Computed values

- Hf6Al2CN in C2/m, No. 12: DFT-PBE (remark: doubtful: it includes the strain energy of another functional's geometry) energy of mixing from Hf3AlN and Hf3AlC in the Cmcm structure -0.750 meV/atom